DFT results

wurtzite CdS, (11-20)-oriented surface, 8.3 Å film; PBE (remark: doubtful: it includes the strain energy of another functional's geometry); specific surface energy 0.40 J m-2
SnGeO4 [Cmmm, #65], (010)-oriented surface, 6.6 Å film; r2SCAN; EA 6.21 eV
6R-TaS2 [R3m, #160], V_S⁰ (site 3 of 4), 24-atom cell, S-rich; r²SCAN+rVV10; defect formation enthalpy ΔHf 3.52 eV
WS3 [P4/ncc, #130], sheet, 2 layers; PET-OMat-S+D3(BJ) (machine-learned potential); cleavage energy 0.39 J m-2
TiZrSi2 [P21/m, #11], (010)-oriented surface, 7.4 Å film; LDA; calculated band gap 0.00 eV
NbTaHfC3 [P3m1, #156], (11-20)-oriented surface, 8.0 Å film; r2SCAN; work function Φ 3.68 eV
AlSc2Y2N5 [R3m, #160], Ba_Y (site 1 of 2), 1 in 6; PET-MAD-S 1.6 (machine-learned potential); substitution energy 3.21 eV
Sc2ZrAs2Se2 [Pmmm], S substituting for Se (next to 2 Sc and 2 Zr), 1 in 8; LDA; near-Fermi-level density of states (DOS, window half-width ≈ 0.4 eV) 0.361 states/eV per atom
Nb2CN [C2/m], (100) surface, 6.7 Å film; RPBE; calculated band gap 0.00 eV
η2-CuAl [C2/m, #12], (100)-oriented surface, 6.0 Å film; MACE-MPA-0 (machine-learned potential); specific surface energy 1.27 J m-2
CdZnO2 [P-4m2, #115]; MACE-MPA-0 (machine-learned potential); ΘD (elastic) 290.9 K
ZrWC [P3m1]; SevenNet-l3i5 (machine-learned potential); elastic constant C44 77.88 GPa
MgCdSSe [P3m1], (11-20) surface, 6.2 Å film; PBE0@PBE; EA 3.08 eV
Sn3ZrS8 [R-3m, #166], Ga_Sn, 8.33% Ga; PBEsol; lattice parameter a 7.267 Å; c 17.97 Å; average nearest-neighbor distance at the 6-coordinate dopant site 2.490 Å; relative variation of the volume per atom -1.040 %
Al6NiPt3 [P3m1, #156], Pd_Pt (site 2 of 3), 1 in 9; PBEsol; substitution energy 0.50 eV
ZrP2 [Pnma, #62], (010)-oriented surface, 5.2 Å film; PBEsol; specific surface energy 1.47 J m-2